The (100) face of FeB-type HfSi (13.8 Å thick) was studied in PBEsol (remark: doubtful: it includes the strain energy of another functional's geometry), where its γ_surf equals 2.66 J m⁻².

Antimony on the tungsten site in a sheet of WSeTe (1 out of 12) was studied in r2SCAN+D3(BJ)-ATM (remark: doubtful: it includes the strain energy of another functional's geometry), where its ΔE_sub equals 3.49 eV.

Within r2SCAN, neutral gallium on the selenium site (3-fold site) in GaTa4Se8 in F-43m (26-atom supercell, elemental reference states) (remark: doubtful: it includes the strain energy of another functional's geometry) is found to have an E_form of 2.84 eV.

The (010) face of Mg2CdZn2Te5 in Imm2 (8.9 Å thick) was studied in CHGNet 0.3.0 (machine-learned potential), where its γ_surf equals 0.13 J m⁻².

Within PBEsol, a neutral vacant gallium site (site 2 of 2) in Ga3AlAs4 in P-4m2 ((001) biaxial strain ε = +1%, 32-atom cell, relative to the pure elements) is found to have an E_form of 3.33 eV.

Within rev-vdW-DF2, the (11-20) face of GaAl2PAs2 in P3m1 (4.0 Å thick) (remark: doubtful: it includes the strain energy of another functional's geometry) is found to have a γ_surf of 0.73 J m⁻².

The (001) face of rock-salt NbC in Fm-3m (6.7 Å thick) was studied in PBE, where its mean distance to the closest neighbouring atom equals 2.170 angstrom, its geometric slab thickness excluding atomic radii equals 4.622 angstrom and its shortest interatomic distance equals 2.091 angstrom.

Cl substituting for O (site 3 of 3) in Mg4ZnO5 in R-3m (1 in 20) was studied in r2SCAN (remark: doubtful), where its total spin moment per cell equals 0.125 Bohr magnetons and its max. atomic spin moment ms equals 0.019 Bohr magnetons.

The (11-20) face of InGaPAs in P3m1 (6.1 Å thick) was studied in r2SCAN, where its EA equals 4.49 eV.

Within RPBE, the (11-20) face of MgCd3SSe3 in R3m (4.2 Å thick) is found to have an EA of 3.31 eV.

Within PBE+D3, the (0001) face of β-Ge3N4 (4.7 Å thick) is found to have an ionization potential of 6.10 eV.

AgCuAs2Te2 in Pmn2_1 was studied in PET-OMat-S (machine-learned potential), where its incompressibility equals 47 GPa.

Within PBE, a neutral vacant magnesium site (next to 1 S and 3 Se) in Mg3Cd3S5Se in P3m1 (36-atom supercell, elemental reference states) is found to have an E_form of 5.22 eV.

Within PBE, a neutral N vacancy (next to 1 Al and 2 Ta) in AlTaN2O in Cc (40-atom cell) is found to have an average nearest-neighbor outward relaxation at the defect site of -0.093 angstrom and a max. displacement of host atoms of 0.200 angstrom.

Neutral tin on the titanium site in TiSnSe4 in P-3m1 (24-atom simulation cell) was studied in PBE+D3(BJ), where its mean density of states in a window of roughly ±0.4 eV centred on EF equals 0.271 states/eV per atom.

The (100) face of Hg4ZnTe5 in I-4m2 (4.6 Å thick) was studied in LDA, where its EA equals 3.80 eV.

A neutral copper interstitial in rhombohedral GaF3 (32-atom cell, Ga-rich growth conditions) was studied in SevenNet-l3i5 (machine-learned potential), where its E_form equals 2.65 eV.

TiO2 in P3121 was studied in HSE06, where its calculated band gap Eg equals 4.90 eV. Measurements on TiO2 (phase not stated) find a band gap of 3.2 eV.

Within HSE06@PBE, zinc-blende ZnSe in F-43m is found to have a calculated max. energy gap near EF of 2.108 eV and a calculated highest occupied to lowest unoccupied eigenvalue gap of 2.108 eV. In experiments on it, the band gap is 2.7 eV (zincblende, 298 K).

Pb2HfTiO6 in I4mm was studied in optB86b-vdW, where its calculated max. energy gap near EF equals 2.280 eV and its calculated highest occupied to lowest unoccupied eigenvalue gap equals 2.280 eV.

Within PBE, the (110) face of NbP in I4_1md (14.2 Å thick) is found to have a γ_surf of 2.17 J m⁻².

A neutral Ir vacancy in hcp Ir in P63/mmc (36-atom cell, from the pure elements) was studied in r2SCAN (remark: doubtful), where its E_form equals 1.09 eV. In the lab, Ir (Fm-3m) shows a vacancy formation energy of 1.97 eV.

Within PBEsol, a neutral vacant nitrogen site in TaNb2N3 in P-62m (36-atom supercell, elemental reference states) is found to have an E_form of 4.92 eV.

Within PBEsol, the (010) face of HfZrO4 in Pc (10.6 Å thick) is found to have an EA of 3.09 eV.